Ga2Al4As5P (P3m1) was studied in GGA-PBEsol, where its hole mass (harmonic mean over directions) equals 0.206 m_e and its median energy of the optical transitions equals 4.102 eV.